Calculated properties

Formula  Method  Remark  Rate per path of descending the step by a hop (25 °C) [s⁻¹]  Rate per path of descending the step by a hop (100 °C) [s⁻¹]  Rate per path of descending the step by a hop (250 °C) [s⁻¹]  Rate per path of descending the step by a hop (400 °C) [s⁻¹]
isolated Cu adatom at an Ni-alloyed close-packed step edge on Cu(100) (Ni in alternate edge sites)  transition-state theory on r²SCAN+rVV10  this method missed its lab check on barriers; the added element's arrangement is assumed  0.093  51  67000  3.6e+06